First-principles data

water-induced Ge–O bond scission in aqueous GeCl3-OGeH3 (a molecular model of GeO2), 3 further explicit waters, in pure water, associative path
functional: r²SCAN-D4/SMD//B3LYP-D4
remark: this method missed its lab check; in ωB97M-V/SMD it lies below a neighboring minimum, so is no barrier from that side
Gibbs energy of the third transition state relative to the separated reactants (H transfer, 25 °C): 13.6 kJ/mol

the aqueous cleavage of the Si-Si bond of Si(SiH3)F2-SiH3 (a cluster model of silicon) by NH3, 3 further explicit waters, etchant at 1 mol/L, associative path
functional: LC-ωPBE-D3(BJ)/SMD//B3LYP-D4
remark: this method missed its lab check; in ωB97M-V/SMD it lies below a neighboring minimum, so is no barrier from that side
Gibbs energy of the third transition state relative to the separated reactants (2 H transfers, 25 °C): 90.5 kJ/mol

reaction of HCl with WO2(OH)–OWO2OH (model compound for WO3) that cleaves the W–O linkage in aqueous solution, 3 further explicit waters, etchant at 1 mol/L, its parts already together, a path on which the metal first binds the new group
functional: PBE0-D3(BJ)/SMD//B3LYP-D4
remark: this method missed its lab check; no saddle was found, so a constrained structure stands in for it; in ωB97M-V/SMD it lies below a neighboring minimum, so is no barrier from that side; includes the metal's uptake of water; the metal may hold too few waters; forms with a further bridge, which can be much lower, were left out
Gibbs energy of the third transition state relative to the separated reactants (W-O breaks, 25 °C): 15.2 kJ/mol

aqueous cleavage of the Si-N bond of SiH3-NHSiH3 (a cluster model of hydrogen-rich nitride or polysilazane) by F⁻, 3 further explicit waters, etchant at 1 mol/L, associative path
functional: ωB97M-V/SMD//B3LYP-D4
remark: this method missed its lab check; no saddle was found, so a constrained structure stands in for it
Gibbs energy of the third transition state relative to the separated reactants (Si-N breaks, 25 °C): 74.9 kJ/mol

Si-N cleavage reaction in silicon nitride wet etching by aqueous HF2⁻ (model cluster Si(NHSiH3)(NH2)2-NHSiH3), 3 further explicit waters, etchant at 1 mol/L, associative path
functional: LC-ωPBE-D3(BJ)/SMD//B3LYP-D4
remark: this method missed its lab check; in ωB97M-V/SMD it lies below a neighboring minimum, so is no barrier from that side
Gibbs energy of the third transition state relative to the separated reactants (H transfer, 25 °C): 39.2 kJ/mol

aqueous cleavage of the Si-O bond of Si(OH)-O at a corner of the prism Si6O9, on the edge between its two triangles, whose other corners bear H (a cluster model of SiO2) by acid hydrolysis with H3O⁺, 3 further explicit waters, etchant at 1 mol/L, associative path
functional: ωB97M-V/SMD//B3LYP-D4
remark: this method missed its lab check; in ωB97M-V/SMD it lies below a neighboring minimum, so is no barrier from that side; probably too high, as the hydronium must stay beside the bond
Gibbs energy of the third transition state relative to the separated reactants (Si-O breaks and H transfer, 25 °C): 97.6 kJ/mol

cleavage of the Si–N bond in the silicon nitride model cluster Si(NH2)3-NHSiH3 by aqueous OH⁻ in the presence of N(CH3)4⁺, 3 further explicit waters, etchant at 1 mol/L, its parts already together, associative path
functional: LC-ωPBE-D3(BJ)/SMD//B3LYP-D4
remark: this method missed its lab check; in ωB97M-V/SMD it lies below a neighboring minimum, so is no barrier from that side
Gibbs energy of the third transition state relative to the separated reactants (H transfer, 25 °C): 60.4 kJ/mol
Gibbs energy of the fourth transition state relative to the separated reactants (H transfer, 25 °C): 57.4 kJ/mol

aqueous cleavage of the Si-O bond of SiF2-O in the ring SiF2O(SiH2O)3 (a cluster model of SiO2) by HF, 3 further explicit waters, etchant at 1 mol/L, associative path
functional: LC-ωPBE-D3(BJ)/SMD//B3LYP-D4
remark: this method missed its lab check; in ωB97M-V/SMD it lies below a neighboring minimum, so is no barrier from that side
Gibbs energy of the third transition state relative to the separated reactants (H transfer, 25 °C): 30.1 kJ/mol

silicon nitride wet-etch step in which H2O cleaves the Si-N bond of the model cluster Si(NH2)2F-NHSiH3 in aqueous solution, 2 further explicit waters, in pure water, associative path
functional: ωB97M-V/C-PCM//B3LYP-D4
remark: this method missed its lab check; in ωB97M-V/SMD it lies below a neighboring minimum, so is no barrier from that side
Gibbs energy of the third transition state relative to the separated reactants (H transfer, 25 °C): 33.9 kJ/mol
Gibbs energy of the fourth transition state relative to the separated reactants (H transfer, 25 °C): 37.5 kJ/mol

hydrolytic Si–N scission mediated by aqueous HF in a SiF3-NHSiH3 cluster representing silicon nitride, 3 further explicit waters, etchant at 1 mol/L, associative path
functional: ωB97M-V/SMD//B3LYP-D4
remark: this method missed its lab check; no saddle was found, so a constrained structure stands in for it
Gibbs energy of the third transition state relative to the separated reactants (Si-N breaks, 25 °C): 3.9 kJ/mol

the aqueous cleavage of the Si-O bond of Si(OH)F2-OSiH3 (a cluster model of SiO2) by HF2⁻, 6 further explicit waters, etchant at 1 mol/L, associative path
functional: PBE0-D3(BJ)/SMD//B3LYP-D4
remark: this method missed its lab check; in ωB97M-V/SMD it lies below a neighboring minimum, so is no barrier from that side
Gibbs energy of the third transition state relative to the separated reactants (H transfer, 25 °C): 1.7 kJ/mol

reaction of HF with Si(OH)F2–OSi(OH)3 (model compound for SiO2) that cleaves the Si–O linkage in aqueous solution, 3 further explicit waters, etchant at 1 mol/L, associative path
functional: ωB97M-V/C-PCM//B3LYP-D4
remark: this method missed its lab check; in ωB97M-V/SMD it lies below a neighboring minimum, so is no barrier from that side
Gibbs energy of the third transition state relative to the separated reactants (Si-O breaks, 25 °C): 26.4 kJ/mol

reaction of HF with Si(OH)3–GeH3 (model compound for SiGe) that cleaves the Si–Ge linkage in aqueous solution, 3 further explicit waters, etchant at 1 mol/L, associative path
functional: r²SCAN-D4/SMD//B3LYP-D4
remark: this method missed its lab check; in ωB97M-V/SMD it lies below a neighboring minimum, so is no barrier from that side
Gibbs energy of the third transition state relative to the separated reactants (H transfer, 25 °C): 15.7 kJ/mol

the aqueous cleavage of the Si-Si bond of SiH2(SiH3)-SiH3 (a cluster model of silicon) by HO2⁻ (keeping its O-O bond), 3 further explicit waters, etchant at 1 mol/L, associative path
functional: ωB97M-V/SMD//B3LYP-D4
remark: this method missed its lab check; in ωB97M-V/SMD it lies below a neighboring minimum, so is no barrier from that side
Gibbs energy of the third transition state relative to the separated reactants (H transfer, 25 °C): 51.3 kJ/mol

the aqueous cleavage of the Si-O bond of SiH3-OSiH3 (a cluster model of hydrogen silsesquioxane) by HF with H3O⁺, 3 further explicit waters, etchant at 1 mol/L, its parts already together, associative path
functional: r²SCAN-D4/SMD//B3LYP-D4
remark: this method missed its lab check; no saddle was found, so a constrained structure stands in for it
Gibbs energy of the third transition state relative to the separated reactants (Si-O breaks, 25 °C): 35.7 kJ/mol

H3PO4-promoted aqueous-phase hydrolysis of the Si-N linkage in the Si(NH2)3-NHSi(CH3)3 cluster representing SiCN, 3 further explicit waters, etchant at 1 mol/L, associative path
functional: ωB97M-V/SMD//B3LYP-D4
remark: this method missed its lab check; in ωB97M-V/SMD it lies below a neighboring minimum, so is no barrier from that side
Gibbs energy of the third transition state relative to the separated reactants (H transfer, 25 °C): -57.2 kJ/mol

rupture of the Si–N linkage of Si(NHSiH3)(NH2)2–NHSiH3 (a molecular model of silicon nitride) by HF and H3O⁺ acting together in water, 3 further explicit waters, etchant at 1 mol/L, its parts already together, associative path
functional: PBE0-D3(BJ)/SMD//B3LYP-D4
remark: this method missed its lab check; in ωB97M-V/SMD it lies below a neighboring minimum, so is no barrier from that side
Gibbs energy of the third transition state relative to the separated reactants (H transfer, 25 °C): -61.9 kJ/mol

the aqueous cleavage of the Si-N bond of Si(OH)2F-NHSiH3 (a cluster model of silicon nitride) by OH⁻, 3 further explicit waters, etchant at 1 mol/L, associative path
functional: PBE0-D3(BJ)/SMD//B3LYP-D4
remark: this method missed its lab check; in ωB97M-V/SMD it lies below a neighboring minimum, so is no barrier from that side
Gibbs energy of the third transition state relative to the separated reactants (H transfer, 25 °C): 12.5 kJ/mol

aqueous cleavage of the Si-O bond of SiF2-O in the ring SiF2O(SiH2O)3 (a cluster model of SiO2) by HF2⁻, 3 further explicit waters, etchant at 1 mol/L, associative path
functional: ωB97M-V/SMD//B3LYP-D4
remark: this method missed its lab check; in ωB97M-V/SMD it lies below a neighboring minimum, so is no barrier from that side
Gibbs energy of the third transition state relative to the separated reactants (H transfer, 25 °C): -17.7 kJ/mol

the aqueous cleavage of the Ga-P bond of Ga(OH)2(H2O)-PH2 (a cluster model of GaP) by HF, 6 further explicit waters, etchant at 1 mol/L, a path on which the metal first binds the new group
functional: LC-ωPBE-D3(BJ)/SMD//B3LYP-D4
remark: this method missed its lab check; in ωB97M-V/SMD it lies below a neighboring minimum, so is no barrier from that side; includes the metal's uptake of water; the metal may hold too few waters
Gibbs energy of the third transition state relative to the separated reactants (Ga-P breaks, 25 °C): -13.9 kJ/mol

the aqueous cleavage of the Si-N bond of SiF3-N(SiH3)2 (a cluster model of silicon nitride) by H2SO4, 3 further explicit waters, etchant at 1 mol/L, its parts already together, associative path
functional: ωB97M-V/C-PCM//B3LYP-D4
remark: this method missed its lab check; in ωB97M-V/SMD it lies below a neighboring minimum, so is no barrier from that side
Gibbs energy of the third transition state relative to the separated reactants (H transfer, 25 °C): 30.8 kJ/mol

aqueous cleavage of the Ti-N bond of Ti(OH)3-NHTi(OH)3 (a cluster model of the oxidised surface of a nitride of Ti) by two HF, 3 further explicit waters, etchant at 1 mol/L, its parts already together, a path on which the metal first binds the new group
functional: PBE0-D3(BJ)/SMD//B3LYP-D4
remark: this method missed its lab check; no saddle was found, so a constrained structure stands in for it; includes the metal's uptake of water; the metal may hold too few waters; forms with a further bridge, which can be much lower, were left out
Gibbs energy of the third transition state relative to the separated reactants (Ti-N breaks, 25 °C): -48.9 kJ/mol

Y–O bond cleavage in Y(OH)2(H2O)-OY(OH)2(H2O) (a cluster model of Y2O3) by HF together with H3O⁺ in aqueous solution, 3 further explicit waters, etchant at 1 mol/L, its parts already together, a path on which the metal first binds the new group
functional: r²SCAN-D4/SMD//B3LYP-D4
remark: this method missed its lab check; in ωB97M-V/SMD it lies below a neighboring minimum, so is no barrier from that side; includes the metal's uptake of water; the metal may hold too few waters; forms with a further bridge, which can be much lower, were left out
Gibbs energy of the third transition state relative to the separated reactants (Y-O breaks, 25 °C): -150.3 kJ/mol

the aqueous cleavage of the Si-O bond of Si(OSiH3)2(OH)-OSiH3 (a cluster model of SiO2) by HF with HCl, 3 further explicit waters, etchant at 1 mol/L, its parts already together, associative path
functional: r²SCAN-D4/SMD//B3LYP-D4
remark: this method missed its lab check; in ωB97M-V/SMD it lies below a neighboring minimum, so is no barrier from that side; a structure keeps a stray imaginary mode
Gibbs energy of the third transition state relative to the separated reactants (H transfer, 25 °C): 39.7 kJ/mol